Within r2SCAN meta-GGA, Al6GdY2Zn6 in #69 is found to have a density of states within about 0.4 eV of the Fermi level of 0.260 states/eV per atom, a spin polarisation near the Fermi level of -4.10 %, a largest spin moment on one atom of 7.200 μB and an energy of mixing from YZn2Al2 and GdZn2Al2 in the I4/mmm structure of 0.047 meV/atom.
The (010) face of AsLi2NaO4 in #31 (10.4 Å film) was studied in TM, where its ionization potential equals 6.20 eV.
A Zr dopant on a La site (Zr_La) in As2IrLaPd in #129 (1 in 8) was studied in DFT (PBEsol), where its density of states within about 0.4 eV of the Fermi level equals 0.422 states/eV per atom.
The (110) face of Cu4Ni4Pd in #139 (10.7 Å film) was studied in DFT (PBEsol), where its density of states within about 0.2 eV of the Fermi level equals 1.384 states/eV per atom, its spin polarisation near the Fermi level equals -59.81 % and its largest spin moment on one atom equals 0.541 μB.
Within DFT (PBEsol), ordered In0.25Al0.75As in #25 is found to have a volume of 24.1 Å³ per atom.
Within DFT (PBEsol), a (100)-oriented film of Au5Ni (about 13 Å thick ({100} on the underlying tetragonal axes)) is found to have a lattice constant a of 2.912 Å, a lattice constant b of 7.535 Å, a mean distance to the nearest neighbour of 2.679 Å and a height between the outermost atoms of 11.45 Å.
A neutral Fe-on-Ni antisite in Sr2FeNiO6 in Fm-3m (40-atom cell) was studied in r2SCAN meta-GGA (remark: doubtful), where its density of states within about 0.4 eV of the Fermi level equals 0.352 states/eV per atom, its spin polarisation near the Fermi level equals -14.05 % and its net spin moment of the cell equals 20.52 μB.
Within HSE06 hybrid DFT, a neutral Zn vacancy (next to 12 Zn) in Zn7Al in C2/m (32-atom cell) is found to have a density of states within about 0.4 eV of the Fermi level of 0.280 states/eV per atom.
ordered Ba0.25Sr0.75Si2 in #164 was studied in DFT (PBEsol), where its elastic constant C33 equals 70.93 GPa, its elastic constant C44 equals 49.48 GPa, its energy of mixing from BaSi2 and SrSi2 in the P-3m1 structure equals 2.394 meV/atom, its Poisson's ratio (Hill average) equals 0.232, its longitudinal speed of sound in a polycrystal equals 5.433 km/s and its transverse speed of sound in a polycrystal equals 3.208 km/s.
Ca2Mg3O6Sr in #12 was studied in DFT (PBEsol), where its hole mass (harmonic mean over directions) equals 0.855 m_e and its energy of mixing from SrCa5O6 and SrMg5O6 in the C2/m structure equals 52.58 meV/atom.
Within HSE06 hybrid DFT, Ag3NaS4Zr in #215 is found to have an energy of formation of -0.90 eV per atom.
A neutral O monovacancy (V_O) (site 1 of 4) in JBW-type O2Si (36-atom cell, Si-rich) was studied in r2SCAN meta-GGA, where its defect formation energy equals 1.70 eV.